Compound & Symmetry & measured & Functional & B$_{0}$ [GPa] \\
\hline
Mg31Zn8RuO40 & P4/mmm & - & r²SCAN & 174 \\
pyrolusite (manganese(IV) oxide) & - & bulk modulus = 260 GPa (pyrolusite, isothermal) & r2SCAN+U & 250 \\
dysprosium oxide fluoride & F$\bar{4}$3m & - & r²SCAN & 164 \\
Ta6MoN7 & P-62m & - & r²SCAN & 329 \\